DFT results

aqueous oxidation of the Si-Si bond of SiH2(OH)-SiH2BH3⁻ (a cluster model of boron-doped silicon) by HO2⁻, 3 further explicit waters, etchant at 1 mol/L, multistep oxidation
functional: PBE0-D3(BJ)/SMD//B3LYP-D4
remark: this method missed its lab check; continuum solvation is poor at so high a charge
Gibbs free energy of the reactant complex relative to the separated reactants at 25 °C: -0.6 kJ/mol
Gibbs free energy of the first transition state (Si-O bond formation) relative to the separated reactants at 25 °C: 36.5 kJ/mol
Gibbs free energy change for forming the intermediate adduct from the separated reactants at 25 °C: 21.0 kJ/mol
free energy of the second transition state (Si–O bond forming, Si–Si and O–O bonds breaking, hydrogen transfer) with respect to the isolated reactants at 25 °C: 43.5 kJ/mol
Gibbs free energy of the product complex relative to the separated reactants at 25 °C: -503.7 kJ/mol